First-principles data

With DFT (r2SCAN), we obtain for one bromine atom introduced into the amorphous Ta<sub>36</sub>Si<sub>14</sub>N<sub>50</sub> structure (in equilibrium with ideal Br<sub>2</sub>(g), most favorable site 50% filled, mean across cells) (remark: not checked against measurements; a most stable site has a host atom moved to another place, and a lower one may have been missed; the glass itself settled at a site, which makes this unsure; a learned potential made the glass) a log₁₀[p<sub>gas</sub>(25 °C)/bar] of 11.6, a log₁₀[p<sub>gas</sub>(100 °C)/bar] of 11.2 and a log₁₀[p<sub>gas</sub>(400 °C)/bar] of 10.3.
Calculations on one chlorine atom introduced into the amorphous Ti<sub>35</sub>Al<sub>15</sub>N<sub>50</sub> structure (in equilibrium with ideal Cl<sub>2</sub>(g), most favorable site 50% filled, mean across cells) with RPBE on rescaled r²SCAN geometries (remark: not checked against measurements; the glass itself settled at a site, which makes this unsure; a cell of the glass isn't fully settled; a most stable site has a host atom moved to another place, and a lower one may have been missed; a site's energy may be too low, if the glass itself settled; a learned potential made the glass) yield a log₁₀[p<sub>gas</sub>(25 °C)/bar] of -30.0, a log₁₀[p<sub>gas</sub>(100 °C)/bar] of -22.1 and a log₁₀[p<sub>gas</sub>(400 °C)/bar] of -8.2.